With r2SCAN molecular dynamics, we obtain for the O primary knock-on atom (PKA) in HfO<sub>2</sub> (hafnium oxide) (m-phase (baddeleyite, a < b < c, β = 99°), PKA coordinated by 4 Hf, 192 atoms, T = 0 K, recoil along [-0.2 -0.29 -1] at 33° to a bonded-neighbour direction, passing 0.9 Å from the O atom 2.5 Å downrange, one trajectory, E<sub>PKA</sub> = 42.8 eV) a PKA displacement at t = 313.28 fs of 2.22 Å, a PKA displacement at t = 469.72 fs of 2.64 Å and a PKA displacement at t = 702.22 fs of 2.47 Å.

With r2SCAN molecular dynamics, we obtain for the Te primary knock-on atom (PKA) in Sb<sub>2</sub>Te<sub>3</sub> (tetradymite structure, PKA bonded to 6 Sb, 140-atom supercell at 0 K, r2SCAN+rVV10 lattice constants, recoil direction [0.09 0.91 -1 -0.23], 41° off the nearest bond direction, impact parameter 0.9 Å to the Te atom 4.3 Å ahead, single trajectory at a PKA energy of 17.2 eV) a PKA displacement at t = 885.48 fs of 3.94 Å and a PKA displacement at t = 1320.48 fs of 3.83 Å.